* parallel bilayer of H-WTe2 on PtS2 in AbC CaC stacking, stacking listed bottom to top, anions in uppercase, layers strained to a common in-plane lattice constant: r²SCAN+rVV10 (remark: not checked against measurements) energy relative to AbC AbA stacking 74.37 meV per unit cell, van der Waals gap (distance between facing atomic planes) 3.950 Å, electrostatic potential of the top vacuum region relative to the bottom one 127.5 mV